Computed values

With HISS, we obtain for near-interface V_O, SiO2 on Si-strained Si0.75Ge0.25(001) (0.9 Å into the Si0.75Ge0.25 from interface 1, total charge 0, reaction: Si-Si + H2O → Si-OH + H-Si) (remark: one path at one site in one model; the bonds that change differ from those named; the reactants have a lower arrangement; not checked against measurements) an energy of the initial state with respect to the neutral site plus free H2O of 0.09 eV. Calculations on a regular Al-O bond near the interface of amorphous Al2O3 on SnO(001) (0.4 Å into the amorphous Al2O3 from interface 1, total charge 0, reaction: Al-O + H2O → Al-OH + H-O) with r2SCAN+rVV10 (remark: one path at one site in one model; may include a change elsewhere in the stack; not checked against measurements) yield an energy of the initial state with respect to the neutral site plus free H2O of 0.76 eV, an apparent reaction barrier measured from the isolated neutral site and gaseous H2O of 1.04 eV and an energy of the final state with respect to the neutral site plus free H2O of -0.13 eV. Calculations on a vacant O site near the interface of SiO2 on both polar faces of Al0.25Ga0.75N (3.0 Å into the amorphous SiO2 from interface 1, the metal face, (0001), of Al0.25Ga0.75N against SiO2, total charge 0, reaction: Si-Si + H2O → Si-OH + H-Si) with r2SCAN+rVV10 (remark: one path at one site in one model; may include a change elsewhere in the stack; not checked against measurements) yield an energy of the initial state with respect to the neutral site plus free H2O of -1.68 eV, an apparent reaction barrier measured from the isolated neutral site and gaseous H2O of 1.71 eV and an energy of the final state with respect to the neutral site plus free H2O of -1.06 eV. With hybrid DFT (HSE06), we obtain for an O vacancy near the interface of orthorhombic HfO2(100) on amorphous SiO2 (1.9 Å into the amorphous SiO2 from interface 1, total charge 0, reaction: Si-Si + H2O → Si-OH + H-Si) (remark: one path at one site in one model; the bonds that change differ from those named; not checked against measurements) an energy of the initial state with respect to the neutral site plus free H2O of -0.50 eV, an apparent reaction barrier measured from the isolated neutral site and gaseous H2O of 1.79 eV and an energy of the final state with respect to the neutral site plus free H2O of -0.01 eV.